Simulation summary

[r2SCAN] aluminum nitride, pair made of a substitutional sulfur impurity at the nitrogen site and a substitutional germanium impurity at the aluminum site, charge 0, atom: Al with 3 N at 1.85 to 1.86 Å and 1 S at 2.25 Å, 2.2 Å from the defect: QTAIM atomic charge of Al in the ground state = 2.40 e, Δq_Bader(Al) relative to the pristine bulk = -0.01 e
[r2SCAN] rhombohedral lanthanum aluminate (R-3c), pair made of a lanthanum vacancy and a substitutional fluorine impurity at the oxygen site, q = -2: Al Bader charge averaged over 2 atoms located 2.4 Å from the center of the defect = 2.52 e, O Bader charge averaged over 4 atoms located 2.5 Å from the center of the defect = -1.55 e, O Bader charge averaged over 2 atoms located 3.0 Å from the center of the defect = -1.55 e, La Bader charge averaged over 2 atoms located 3.0 Å from the center of the defect = 2.16 e, O Bader charge averaged over 8 atoms located 3.5 Å from the center of the defect = -1.56 e
[r2SCAN] alpha-alumina (R-3c), pair made of an oxygen vacancy and a substitutional hafnium impurity at the aluminum site, charge +1, atom: Al with 5 O at 1.84 to 1.99 Å, 1.9 Å from the defect (remark: the vacancy's electrons may be shared out unevenly): QTAIM atomic charge of Al in the ground state = 2.31 e, Δq_Bader(Al) relative to the pristine bulk = -0.20 e